Compound; Symmetry; Case; Functional; Remark; Result
LiNbCl₆; R3̄; -; PBEsol; -; "lowest zone-centre optic mode frequency (negative when imaginary) 72.69 cm^-1; relative permittivity ε_r (electronic contribution, averaged over directions) 4.396; isotropically averaged refractive index n(λ → ∞) 2.096; linear birefringence (e-ray index minus o-ray index) 0.045"
Bi₅SbSe₉; -; two-dimensional crystal; PBE; -; IP 5.83 eV
HfZr₂Nb₂N₅; R3m; (0001)-plane biaxial strain: +1.6%; MACE-MPA-0 (machine-learned potential); -; mean atomic volume 11.8 Å³/atom
HfSiO4; Cmmm; -; MACE-MPA-0 (machine-learned potential); -; lowest zone-centre optic mode frequency (negative when imaginary) 145.2 cm^-1
VTeSe; P3m1; lattice fixed to that of NiTeSe; PBE+D3(BJ); -; "average nearest-neighbor distance 2.509 Å; mean V-site bond distance (CN = 6) 2.540 Å"
CdMnS₂; Cm; uniaxially strained by -0.8% along [010]; PET-OMat-S (machine-learned potential); -; "energy relative to the unstrained structure 0.198 meV/atom; uniaxial stress (tension positive) -0.345 GPa"
CdZnNb₂Se₇; C2; -; LDA; doubtful; effective mass of electrons 0.79 m_e
TbY2FeGe2; Pnma; -; PBE; 4f levels left out; computed E_g sampled on the k-grid (possibly larger than the full-zone gap, set to 0 when less than 0.1 eV) 0.00 eV